* trigonal Ti2TaC3 (P-3m1, No. 164): PBE (remark: doubtful: it includes the strain energy of another functional's geometry) E_form -0.88 eV per atom